First-principles data

Task: estimate the OFR2 result for Co3Ni (R-3m).
Answer: D(E) averaged from about 0.2 eV below to about 0.2 eV above E_F 1.024 states/eV per atom, average electron speed at the Fermi level 3.160 10⁵ m/s, electron spin polarization in an energy window around E_F -71.41 % and maximum atom-resolved spin moment 1.702 Bohr magnetons

Task: estimate the MACE-MPA-0 (machine-learned potential) result for Pb2HgS3 (I4/mmm) (remark: without LO-TO splitting).
Answer: ω_max(Γ) 262 cm^-1

Task: estimate the PET-OMat-S (machine-learned potential) result for HfZrB4 (P6/mmm) (-1% biaxial strain in the (10-10) plane).
Answer: cell volume per atom 9.9 A^3/atom

Task: estimate the mBEEF result for CuCAsS (R3m).
Answer: electron effective mass 0.78 m0

Task: estimate the r²SCAN result for YbNbO4 (I41/amd).
Answer: bulk modulus B 150 GPa

Task: estimate the r²SCAN result for NaCa2Fe2N3 (Cc).
Answer: mean distance d_avg of the 5 nearest atoms from the Ca site 2.591 Å

Q: What does r²SCAN give for rhombohedral perovskite lanthanum cobaltite (+0.5% biaxial strain in the (0001) plane)?
A: The elastic strain energy is 0.548 meV atom⁻¹ and the direction-averaged in-plane stress σ_ip (positive for tension) is 1.825 GPa.

Task: estimate the r²SCAN result for CrMnRh4Al2 (P4/mmm).
Answer: lowest ω_opt(Γ) (< 0 if imaginary) 137.2 cm^-1